Simulation summary

formula  symmetry  system  theory  remark  result
MnFeNi2  Pmmm  on the lattice of MnFePt2  revPBE  -  density of states within about 0.4 eV of the Fermi level 0.918 states/eV per atom; largest spin moment on one atom 3.571 μB
KLiTaNbO6  R3  -  revTPSS  doubtful: it includes the strain energy of another functional's geometry  formation energy -2.54 eV per atom
RuCo3GeSi3  R3  -  DFT (PBEsol)  -  volume 11.6 Å³ per atom
CFKO3Zn  #187  on the lattice of KCdCO3F  DFT-LDA  -  mean electron effective mass 0.38 electron masses
elemental iron (Fe)  #225  -  DFT (PBE)  -  density of states within about 0.2 eV of the Fermi level 1.555 states/eV per atom; mean Fermi velocity 3.863 10⁵ m/s
SSe3SnTi  -  2D sheet, +3% uniaxial strain along a shortest lattice vector, other dimensions held  DFT (r2SCAN)  -  work function 6.20 eV
S5Se3W4  #6  Pm order with 35% unlike pairs  DFT-LDA  doubtful: it includes the strain energy of another functional's geometry  formation energy -0.87 eV per atom
InN3Sc2  #164  +2% biaxial strain in the (10-10) plane, other dimensions held  DFT (PBEsol)  -  lowest optical phonon at the zone centre (negative if imaginary) 68.86 cm⁻¹; mean electronic relative permittivity 9.875; long-wavelength refractive index (mean over directions) 3.143
NbIrCo2  P4/mmm  -  MACE-MPA-0 (machine-learned potential)  -  volume 13.2 Å³ per atom
Ag2BiO3  Pc  -  DFT (r2SCAN)  -  shortest distance from O to its first shell of neighbours 2.092 Å; longest distance from O to its first shell of neighbours 2.340 Å
BaSrBi  I4/mmm  +1% biaxial strain in the (001) plane  DFT (PBEsol)  -  lattice constant a 5.116 Å; lattice constant c 18.45 Å; density 5.967 g/cm³; mean distance to the nearest neighbour 3.430 Å; shortest distance from Bi to its first shell of neighbours 3.336 Å; longest distance from Bi to its first shell of neighbours 3.700 Å
BF4InS  #216  -  DFT (PBEsol)  -  formation energy -1.87 eV per atom